Compound  Symmetry  Theory  Remark  Result
FePd2  Fddd  r²SCAN  -  largest atom-resolved magnetic moment 3.47 μ_B; magnetisation μ_0M 1.06 T; abs((N_↑ − N_↓)/(N_↑ + N_↓)) at E_F 35 %; ferromagnetic stabilization energy relative to the lowest competing magnetic order 143 meV per magnetic atom
Mn2SiTe4  Pnma  r²SCAN+rVV10  the magnetic order is undecided  largest atom-resolved magnetic moment 4.40 μ_B; magnetisation μ_0M 0.00 T; ferromagnetic stabilization energy relative to the lowest competing magnetic order -61 meV per magnetic atom